DFT results

The (100) surface of PtNiSi2 (Pmn21) (3.5 Å film) was studied in DFT (PBEsol), where its mean distance to the closest neighbouring atom equals 2.242 Å, its film thickness (nucleus to nucleus) equals 1.805 Å and its shortest interatomic contact equals 2.197 Å.
a LuO₃Sc(11-20) slab (P3m1, no. 156) (5.1 Å film) was studied in DFT-LDA, where its mean distance to the closest neighbouring atom equals 2.003 Å, its film thickness (nucleus to nucleus) equals 3.998 Å and its shortest interatomic contact equals 1.903 Å.
a Se₂Sn₃Te(11-20) slab (P-3m1, no. 164) (8.7 Å film) was studied in DFT (r2SCAN), where its mean distance to the closest neighbouring atom equals 2.796 Å, its film thickness (nucleus to nucleus) equals 6.714 Å and its shortest interatomic contact equals 2.747 Å.
an ordered CuIn₀.₅Al₀.₅O₂(10-10) slab (P-3m1, no. 164) (10.8 Å film) was studied in DFT (PBE), where its mean distance to the closest neighbouring atom equals 1.901 Å, its film thickness (nucleus to nucleus) equals 10.58 Å and its shortest interatomic contact equals 1.831 Å.
Within DFT (PBEsol), a CaMgO₄(001) slab (P2₁/c, no. 14) (5.2 Å film) is found to have a mean distance to the closest neighbouring atom of 1.722 Å, a film thickness (nucleus to nucleus) of 3.457 Å and a shortest interatomic contact of 1.498 Å.
Within DFT (PBE), an orthorhombic SbZn(010) slab (7.8 Å film) is found to have a mean distance to the closest neighbouring atom of 2.659 Å, a film thickness (nucleus to nucleus) of 5.884 Å and a shortest interatomic contact of 2.605 Å.
Within DFT (PBEsol), an ordered KCl₀.₅Br₀.₅(11-20) slab (R-3m, no. 166) (6.8 Å film) is found to have a mean distance to the closest neighbouring atom of 3.122 Å, a film thickness (nucleus to nucleus) of 4.656 Å and a shortest interatomic contact of 3.086 Å.
Within DFT (PBEsol), a hexagonal MoP(11-20) slab (8.0 Å film) is found to have a mean distance to the closest neighbouring atom of 2.399 Å, a film thickness (nucleus to nucleus) of 6.652 Å and a shortest interatomic contact of 2.368 Å.
a GeNiSiTi(100) slab (Pmn2₁, no. 31) (5.7 Å film) was studied in DFT (PBEsol), where its mean distance to the closest neighbouring atom equals 2.448 Å, its film thickness (nucleus to nucleus) equals 4.295 Å and its shortest interatomic contact equals 2.339 Å.
Within DFT (PBEsol), a SiZr₂(101) slab (I4/mcm, no. 140) (10.3 Å film) is found to have a mean distance to the closest neighbouring atom of 2.714 Å, a film thickness (nucleus to nucleus) of 8.687 Å and a shortest interatomic contact of 2.601 Å.
The (11-20) surface of CuCrSe2 (R3m) (5.5 Å film) was studied in DFT (PBEsol), where its mean distance to the closest neighbouring atom equals 2.369 Å, its film thickness (nucleus to nucleus) equals 3.987 Å and its shortest interatomic contact equals 2.316 Å.
an ordered NiGe₀.₅Si₀.₅(110) slab (Pmm2, no. 25) (9.0 Å film) was studied in DFT (PBEsol), where its mean distance to the closest neighbouring atom equals 2.321 Å, its film thickness (nucleus to nucleus) equals 7.132 Å and its shortest interatomic contact equals 2.263 Å.
a B₂FeNi₃(110) slab (Fmm2, no. 42) (3.6 Å film) was studied in DFT (PBEsol) (remark: not the ground state), where its mean distance to the closest neighbouring atom equals 1.936 Å, its film thickness (nucleus to nucleus) equals 2.467 Å and its shortest interatomic contact equals 1.829 Å.
The (10-10) surface of V2C (P-3m1) (9.9 Å film) was studied in DFT (PBEsol), where its mean distance to the closest neighbouring atom equals 1.980 Å, its film thickness (nucleus to nucleus) equals 8.533 Å and its shortest interatomic contact equals 1.938 Å.
a PbS(11-20) slab (P6₃mc, no. 186) (8.2 Å film) was studied in DFT (r2SCAN), where its mean distance to the closest neighbouring atom equals 2.680 Å, its film thickness (nucleus to nucleus) equals 6.194 Å and its shortest interatomic contact equals 2.651 Å.
Within DFT (PBE), an ordered Ga₀.₄Al₀.₆(010) slab (C2/m, no. 12) (5.9 Å film) is found to have a mean distance to the closest neighbouring atom of 2.821 Å, a film thickness (nucleus to nucleus) of 4.603 Å and a shortest interatomic contact of 2.788 Å.
Within DFT (PBEsol), an AsGa₃Sb₂(11-20) slab (P3m1, no. 156) (6.3 Å film) is found to have a mean distance to the closest neighbouring atom of 2.554 Å, a film thickness (nucleus to nucleus) of 4.891 Å and a shortest interatomic contact of 2.445 Å.
Within DFT (PBEsol), an Al₂GaSb₃(010) slab (Imm2, no. 44) (6.5 Å film) is found to have a mean distance to the closest neighbouring atom of 2.666 Å, a film thickness (nucleus to nucleus) of 4.882 Å and a shortest interatomic contact of 2.663 Å.
a NbW₂(010) slab (Fmmm, no. 69) (9.1 Å film) was studied in DFT (PBE), where its mean distance to the closest neighbouring atom equals 2.733 Å, its film thickness (nucleus to nucleus) equals 6.899 Å and its shortest interatomic contact equals 2.700 Å.
Within DFT (PBEsol), an ordered SrCaSi₀.₅Ge₀.₅(100) slab (Pmn2₁, no. 31) (9.8 Å film) is found to have a mean distance to the closest neighbouring atom of 2.990 Å, a film thickness (nucleus to nucleus) of 7.908 Å and a shortest interatomic contact of 2.856 Å.
Within DFT (PBEsol), the (001) surface of TiGeSi (C2/c) (4.3 Å film) is found to have a mean distance to the closest neighbouring atom of 2.516 Å, a film thickness (nucleus to nucleus) of 2.415 Å and a shortest interatomic contact of 2.412 Å.
a marcasite FeTe₂(010) slab (18.5 Å film) was studied in DFT (PBEsol) (remark: doubtful), where its mean distance to the closest neighbouring atom equals 2.483 Å, its film thickness (nucleus to nucleus) equals 17.34 Å and its shortest interatomic contact equals 2.389 Å.
Within DFT (PBEsol), the (100) surface of GaPO4 (I-4) (7.4 Å film) is found to have a mean distance to the closest neighbouring atom of 1.590 Å, a film thickness (nucleus to nucleus) of 6.732 Å and a shortest interatomic contact of 1.461 Å.
The (001) surface of Co3Cu2 (Immm) (6.1 Å film) was studied in DFT-LDA, where its mean distance to the closest neighbouring atom equals 2.326 Å, its film thickness (nucleus to nucleus) equals 4.583 Å and its shortest interatomic contact equals 2.292 Å.